Within DFT (LDA), Zn2MnPN4 in No. 38 is found to have a net spin moment of 0.0 μB per atom.